Simulation summary

CaCdCu₄O₆ (Pmm2, #25) ((001) plane strained biaxially by -0.5%) was studied in GGA-PBEsol, where its optical reflectivity at a wavelength of 589 nm equals 25.01 %, its index of refraction at 589 nm equals 1.897, its Im(ñ) at 589 nm equals 1.314, its index of refraction at 193 nm equals 1.747 and its Im(ñ) at 193 nm equals 1.089.

LiTiPb₂O₆ (I4/m, #87) was studied in r²SCAN+rVV10, where its computed E_gap equals 0.00 eV.

Zr3NbMn4 (Pmmm) was studied in MACE-MPA-0 (machine-learned potential), where its G_VRH equals 63.97 GPa, its polycrystalline Young's modulus (Hill) equals 165.1 GPa, its Poisson's ratio from the Hill-averaged bulk and shear moduli equals 0.290, its longitudinal wave speed cL in a polycrystal equals 5.325 km/s, its polycrystalline transverse sound velocity equals 2.896 km/s and its θD from the mean sound velocity equals 382.1 K.

Within GGA-PBEsol, Ag₂YGaGeO₆ (C2, #5) is found to have a direction-averaged hole mass mh (harmonic mean) of 1.579 m₀.

Within GGA-PBEsol, Sc4Sb2PSe (P4/mmm) is found to have a volume per atom of 21.8 Å³ per atom.

Within HSE06+D3(BJ), BaBiTe₂F (C2/m, #12) is found to have a ΔHf of -1.73 eV atom⁻¹.

Within GGA-PBEsol, ScBiO₂ (R-3m, #166) is found to have a density of states within about 0.2 eV of the Fermi energy of 0.128 states/eV per atom.

Ni₂ZrTi (C2/m, #12) (under 5 GPa pressure) was studied in r²SCAN, where its density of states within about 0.2 eV of the Fermi energy equals 0.528 states/eV per atom.

Within r²SCAN, YSc4BN6 (P2/m) is found to have an average electron effective mass of 0.26 m₀.

NbTiW₄CN₅ (Pm, #6) was studied in HSEsol, where its volume per atom equals 9.9 Å³ per atom.

Within rev-vdW-DF2, W₃TiSe₈ (P-6m2, #187) is found to have a volume per atom of 20.9 Å³ per atom.

CuInSn (P4/nmm, #129) was studied in GGA-PBEsol, where its density of states within about 0.4 eV of the Fermi energy equals 0.348 states/eV per atom and its energy difference ΔE with respect to the P42/mmc ordered configuration equals 4.531 meV atom⁻¹.

Zr₆Si₂BC (C2/m, #12) was studied in PET-OMat-S (machine-learned potential), where its volume per atom equals 17.6 Å³ per atom.

Within r²SCAN+D3(BJ), Os₃O₆Br₅Cl (Fmm2, #42) (+2% strain applied along the [100] axis) is found to have a longest O–neighbour distance in the first coordination sphere of 1.861 Å and an average transverse strain of -0.772 %.

C₆H₆O₄ (P2₁, #4) (under 1 GPa pressure) was studied in HSE06+D3, where its computed direct gap Eg,dir equals 4.690 eV.

Au₄AgGa (Cmmm, #65) was studied in r²SCAN, where its volume per atom equals 17.3 Å³ per atom.